Calculated properties

Calculations on interstitial H near the interface of h-BN on monolayer MoS2 (0.5 Å into the h-BN from interface 1, bonded to 1 N at charge +1, bonded to 1 S at charge -1) with HSE06+D3(BJ) (remark: one site in one model; shallow levels aren't counted; includes a wider rearrangement of the stack) yield a lowest-energy charge state when the Fermi level lies at the monolayer MoS₂ valence-band edge of 1 e and a q_stable (E_F = E_CBM of monolayer MoS₂) of -1 e.

Calculations on an O dangling bond (backed by one Si) near the interface of amorphous SiO₂ on monolayer MoS₂ (0.5 Å into the amorphous SiO2 from interface 1) with HISS (remark: one site in one model; shallow levels aren't counted; includes a wider rearrangement of the stack) yield a lowest-energy charge state when the Fermi level lies at the monolayer MoS₂ valence-band edge of 1 e and a q_stable (E_F = E_CBM of monolayer MoS₂) of -1 e.